DFT results

Au2Sb (space group P63/mmc), (11-20) surface plane, 8.3 Å thick film
functional: r2SCAN+SOC
remark: doubtful: it includes the strain energy of another functional's geometry
specific surface energy: 0.8 J m⁻²

CrKSeTe (space group R3m), (11-20) surface plane, 7.9 Å thick film
functional: DFT-r2SCAN
specific surface energy: 0.5 J m⁻²

Ca2PbSnO6 (space group P21/c), (010) surface, 5.8 Å film
functional: AM05
remark: doubtful: it includes the strain energy of another functional's geometry
specific surface energy: 1.0 J m⁻²

ordered Hf0.5Zr0.5TiAs (space group I4mm), (1 0 0) surface plane, 5.6 Å thick film
functional: DFT-HSE06
remark: doubtful: it includes the strain energy of another functional's geometry
specific surface energy: 2.1 J m⁻²

Ga4CuCo5 (space group P4/mmm), (1 1 0) surface plane, 4.0 Å thick film
functional: DFT-HSE06
remark: doubtful: it includes the strain energy of another functional's geometry
specific surface energy: 0.8 J m⁻²

LuRbO2 (space group P63/mmc), (11-20) surface plane, 6.8 Å thick film
functional: MACE-MPA-0 (machine-learned potential)
specific surface energy: 0.8 J m⁻²

RhSrAs (space group P213), (0 0 1) surface plane, 13.0 Å thick film
functional: r2SCAN+SOC
specific surface energy: 1.1 J m⁻²

AlTaN2 (space group P3m1), (11-20) surface plane, 9.3 Å thick film
functional: DFT-PBEsol
specific surface energy: 1.3 J m⁻²